Z-phase NbCrN, uniaxial strain ε = +1% along [001]
functional: DFT-r2SCAN
lattice constant a: 3.004 Å
lattice constant c: 7.431 Å
density: 7.871 g/cm³
mean distance to the nearest neighbour: 2.084 Å
shortest distance from Cr to its first shell of neighbours: 2.053 Å
longest distance from Cr to its first shell of neighbours: 2.053 Å
experiment: unstrained NbCrN (Z-phase, P4/nmm): a = 3.037, c = 7.391 Å

Zr2RuZn (#123)
functional: DFT-PBEsol
remark: doubtful
mean Fermi velocity: 3.477 10⁵ m/s

Ba4PbTeSe4 (#87)
functional: DFT-PBEsol
lowest optical phonon at the zone centre (negative if imaginary): 33.89 cm⁻¹
mean electronic relative permittivity: 7.389
long-wavelength refractive index (mean over directions): 2.718
birefringence (extraordinary less ordinary index): 0.407

InScAl3Sb5 (#44)
functional: r2SCANh
theoretical smallest direct gap: 1.534 eV

Hf2GaC (#194)
functional: MS0
density of states within about 0.2 eV of the Fermi level: 0.276 states/eV per atom

Hf5C2Ge2Sn (#160)
functional: r2SCAN+SOC
volume: 20.4 Å³ per atom

InFeVBr6 (#149)
functional: DFT-r2SCAN
remark: not the ground state
volume: 29.6 Å³ per atom

VPd7 (#225)
functional: PET-OMat-S (machine-learned potential)
lowest optical phonon at the zone centre (negative if imaginary): 50.91 cm⁻¹

KGaH2 (#63)
functional: DFT-r2SCAN
remark: doubtful
hole mass (harmonic mean over directions): 0.299 m_e

Sr2Ca2MgCdAs2Sb2 (#8)
functional: PET-OMat-S (machine-learned potential)
volume: 30.0 Å³ per atom

V2Rh3Ir3 (#187)
functional: DFT-r2SCAN
density of states within about 0.2 eV of the Fermi level: 0.476 states/eV per atom

TaNb2Mo5 (#139)
functional: rMS-RPBEl
formation energy: -0.13 eV per atom

Mg2V3O8 (#186)
functional: DFT-HSE06
largest spin moment on one atom: 0.851 μB

CdHf3N4 (#221)
functional: PET-MAD-S 1.6 (machine-learned potential)
formation energy: -1.36 eV per atom

InAlAsSb (Pmm2)
functional: MS2
theoretical smallest direct gap: 0.513 eV

ScAlO3 (R-3), on the lattice of GaAlO3
functional: DD-RSH-CAM
theoretical band gap: 8.63 eV